CuSO4·3H2O (Cc)
functional: r²SCAN
shear modulus: 19.8 GPa
Young modulus: 51.8 GPa
Poisson ratio: 0.31
crystallographic density Dx: 2.69 g/cm^3
bulk modulus: 42.9 GPa
universal elastic anisotropy index: 1.1
measured: density 2.663 g/cm³ (bonattite, measured specific gravity)

monoclinic Tl₄O₃ (P2₁/m)
functional: r2SCAN+rVV10
shear modulus: 16.9 GPa
Young modulus: 43.2 GPa
Poisson ratio: 0.28
crystallographic density Dx: 10.6 g/cm^3
bulk modulus: 31.2 GPa
universal elastic anisotropy index: 0.57

monoclinic NbVSb₄ (Cm)
functional: r²SCAN
shear modulus: 70.0 GPa
Young modulus: 165 GPa
Poisson ratio: 0.18
crystallographic density Dx: 7.96 g/cm^3
bulk modulus: 84.9 GPa
universal elastic anisotropy index: 0.44

triclinic BaCo₂(P₂O₇)₂ (P1̄)
functional: r2SCAN+U
shear modulus: 36.5 GPa
Young modulus: 90.2 GPa
Poisson ratio: 0.24
crystallographic density Dx: 3.59 g/cm^3
bulk modulus: 56.0 GPa
universal elastic anisotropy index: 1.2

tetragonal Nb₂RhPt (P4/mmm)
functional: r²SCAN
shear modulus: 102 GPa
Young modulus: 270 GPa
Poisson ratio: 0.32
crystallographic density Dx: 12.7 g/cm^3
bulk modulus: 243 GPa
universal elastic anisotropy index: 1.6

C14H28N2O12Zn (P-1)
functional: r2SCAN+rVV10
shear modulus: 9.5 GPa
Young modulus: 24.9 GPa
Poisson ratio: 0.31
crystallographic density Dx: 1.68 g/cm^3
bulk modulus: 18.2 GPa
universal elastic anisotropy index: 6.7

Ba3SrMg2Si4O14 (Cm)
functional: r²SCAN
shear modulus: 44.6 GPa
Young modulus: 115 GPa
Poisson ratio: 0.29
crystallographic density Dx: 4.12 g/cm^3
bulk modulus: 90.9 GPa
universal elastic anisotropy index: 0.05

CaYV2O6 (Pc)
functional: r2SCAN+U
shear modulus: 98.9 GPa
Young modulus: 253 GPa
Poisson ratio: 0.28
crystallographic density Dx: 4.93 g/cm^3
bulk modulus: 190 GPa
universal elastic anisotropy index: 0.12

tetragonal Sr₂MgZn₃Sn₄ (P4̄m2)
functional: r²SCAN
shear modulus: 27.9 GPa
Young modulus: 70.7 GPa
Poisson ratio: 0.27
crystallographic density Dx: 5.75 g/cm^3
bulk modulus: 50.6 GPa
universal elastic anisotropy index: 0.35

triclinic C₅H₅ON₃ (P1̄)
functional: r2SCAN+rVV10
shear modulus: 8.5 GPa
Young modulus: 21.7 GPa
Poisson ratio: 0.29
crystallographic density Dx: 1.59 g/cm^3
bulk modulus: 14.7 GPa
universal elastic anisotropy index: 8.4

orthorhombic YbMgSi (Pnma)
functional: r²SCAN
shear modulus: 44.1 GPa
Young modulus: 106 GPa
Poisson ratio: 0.20
crystallographic density Dx: 5.73 g/cm^3
bulk modulus: 57.7 GPa
universal elastic anisotropy index: 0.22

Zr3Se2 (I4/mmm)
functional: r2SCAN+rVV10
shear modulus: 51.4 GPa
Young modulus: 124 GPa
Poisson ratio: 0.21
crystallographic density Dx: 6.62 g/cm^3
bulk modulus: 54.3 GPa
universal elastic anisotropy index: 2.4